- CH3CH(CH3)OH* → CH3CH(CH3)O* + H* on Ir(111) precovered with 2.9 CH2CHCH2/nm², in-plane cell area 1.03 nm²: harmonic transition-state theory on rev-vdW-DF2 (remark: this method missed its lab check on clean surfaces' barriers; the layer rearranges into a higher form than its reference, and a lower one may exist; may be too fast, as any rise to the separated fragments isn't counted) lg(k_fwd/s⁻¹) at 200 °C 8.6, lg(k_fwd/s⁻¹) at 300 °C 9.3, lg(k_fwd/s⁻¹) at 400 °C 9.8
- the reaction Si2H6* → 2 SiH3* on Si-terminated Mo3Si(110) precovered with 3.7 N(CH3)2 per nm², 1.35 nm² cell: optB88-vdW//rev-vdW-DF2 (remark: the same calculation in rev-vdW-DF2 missed its lab check on clean surfaces' barriers; the layer rearranges into a higher form than its reference, and a lower one may exist; the search may have missed a lower arrangement of the layer; the clean surface's value is doubtful) ΔΔE_TS (covered − clean, each vs. gas phase) 0.26 eV
- α-Al2O3 (R-3c), Ta(i), +2 charge state, S = 1/2, near-Ci symmetry: r2SCAN on HSE06 geometries (remark: this charge is never the stable one) total aluminum spin population 0.04 electrons, total oxygen spin population 0.28 electrons, total tantalum spin population 0.68 electrons
- substitutional Pt at the Ti site 5.1 Å below the Si/Ti-terminated TiSi(210) surface, axes b < c < a: BEEF-vdW on rescaled rev-vdW-DF2 geometries (remark: the same calculation in rev-vdW-DF2 missed its lab check on pure metals) E_sub (Pt replacing Ti, solid Pt and Ti as references) 1.73 eV
- amorphous In-Ga oxide (In:Ga = 1:2), O atom (bonded to 3 In and 1 Ga; 3.66 Å from the defect) at an O vacancy holding two H (charge 0; as two H on metals; the missing O was bonded to 3 Ga; nearest metals Ga at 1.9 Å, Ga at 2.3 Å, Ga at 2.4 Å, Ga at 2.9 Å and Ga at 3.0 Å): r2SCAN (remark: such values missed their lab check; a learned potential made the glass) ¹⁷O quadrupolar coupling constant C_Q 1.65 MHz, EFG tensor asymmetry 0.79
- Pb diffusion along the Σ5(310)[001] STGB in fcc Rh: RPBE (remark: the same calculation in r2SCAN missed its lab check) segregation energy referenced to the solute's lowest-energy site in bulk Rh (negative values favor segregation) -1.03 eV
- RuTi (Pm-3m), Y diffusion by exchange with a vacancy, starting from an Y_Ru–V_Ru pair, whose minimum-energy arrangement puts Y on the Ti sublattice: PBEsol on r2SCAN geometries (remark: not checked against measurements; a structure wasn't relaxed in its final electronic state; an upper bound; activation energies built on it missed their lab check) activation energy for migration in three dimensions 4.44 eV, maximum saddle-point energy of the dopant-moving jumps, with the lowest dopant–vacancy pair as zero 1.70 eV
- ZrO2(-111) (monoclinic), hydroxylated, 4.5 bridging OH·nm⁻², ordered monolayer of the silanetriol C6H8O3Si (O-H* + R-Si(OH)3 → O-Si(OH)2R* + H2O, R = phenyl), grafting density 4.51 molecules/nm², 2 per simulation cell: BEEF-vdW on rev-vdW-DF2 geometries (remark: not checked against measurements; the silanes aren't cross-linked; includes a rearrangement of the surface) grafting energy per molecule from the vapour onto the ungrafted surface (favourable when negative) -0.79 eV
- wurtzite GaN (P63mc), Ca on Ga's site next to Si on Ga's site, charge +1, spin 1/2, about C1 symmetry, nucleus: Ga with 4 N at 1.92 to 1.98 Å, 1.98 Å from the atom with the most spin: r2SCAN on HSE06 geometries (remark: the isotropic part lacks core polarization; in a test radical the isotropic part was over 25% off the all-electron value) ⁶⁹Ga isotropic hyperfine coupling -83.0 MHz, b(⁶⁹Ga) (axial hf term, A∥ = a + 2b) -2.20 MHz
- the reaction CH3CCHCCH2* → CH3CCHCCH* + H* on Al-terminated Ni2Al3(10-11): r2SCAN+rVV10//rev-vdW-DF2 (remark: not checked against measurements) reaction energy at infinite separation of the adsorbed species -0.09 eV
- fivefold-coordinated site on ScF3(100), ligand transfer F* + Ga(CH3)3 → CH3* + GaF(CH3)2, which hands CH3 to a top Sc atom (originally bonded to 5 F), surface area of 1.62 nm² per cell: rev-vdW-DF2//r2SCAN+rVV10 (remark: r2SCAN+rVV10 missed its lab check on barriers; a lower path may exist) intrinsic activation energy (relative to the adsorbed reactant) 1.16 eV, TS energy relative to separated reactants 0.14 eV, reverse activation barrier relative to the adsorbed products 0.15 eV, maximum energy climb along the path through desorption, from any state to a later one 2.44 eV
- clean (101)-oriented anatase-type TiO2 surface, Hf atom (bonded to 4 Cl, and to 3 O of the surface) of intact adsorbed HfCl4, areal coverage of 0.86 per square nanometer: r2SCAN on r2SCAN+rVV10 geometries ground-state q_Bader(Hf) 2.50 e, final-state Bader charge of Hf, including the core-hole charge 2.54 e, Bader electrons gained by the adsorbate upon core-hole creation (overestimates the charge transfer) 0.42
- clean MgO(100) surface, surface Mg atom (bonded to 5 O, and to N of the adsorbate; 0.1 Å above the adsorbate-free surface's top heavy atom; Mg-O 2.07 to 2.22 Å, Mg-adsorbate N 2.18 Å; one of 2 alike) beside intact adsorbed W(NtBu)2(NMe2)2, areal coverage of 0.57 per square nanometer: HSE06 ΔSCF on r2SCAN+rVV10 geometries (remark: its lab check passed, but had no case like this; its calibration, in a metal, may not carry over) Mg 2p3/2 core ionization energy (relative to the vacuum level of the surface with no adsorbate, calibrated using one experimental peak) 53.35 eV
- amorphous oxide with a metal composition of In:Ga:Zn = 1:4:1, Ga atom (bonded to 5 O; 3.91 Å from the defect) at an O vacancy holding two H (charge +2; as one H on metal and a hydroxyl; the missing O was bonded to 1 In, 1 Ga and 2 Zn; nearest metals Zn at 1.9 Å, Zn at 2.0 Å, Ga at 2.2 Å, In at 2.4 Å and Ga at 3.5 Å): LAK on r2SCAN geometries (remark: such values missed their lab check; a learned potential made the glass; the structure isn't a minimum in HSE06) ⁷¹Ga quadrupole coupling C_Q (eQV_zz/h) 22.4 MHz
- OsAl (Pm-3m), Br(i) migration, at the highest-energy saddle point for 3D diffusion, Br coordinated by 3 Al and 2 Os: r2SCAN lower vibrational energy ħω of Br perpendicular to the migration path (host atoms fixed) 37 meV, energy ħω of the higher of the two Br modes transverse to the diffusion path (frozen lattice) 40 meV
- polar Pca2₁ phase of ZrO2 with 6.25 cat.% La and Cl on 3.12% of anion sites, cell and ions relaxed to zero stress, single Zr30La2O62Cl2 SQS cell, single-domain state, 1 along the long axis, 3 along P measured from the fluorite phase: LDA (remark: not checked against measurements) d33 -5.0 pm/V, d31 -0.9 pm/V, d32 -3.1 pm/V, d15 -2.1 pm/V, d24 8.5 pm/V, thin-film piezoelectric coefficient d33,f along c, substrate-clamped -6.44 pm/V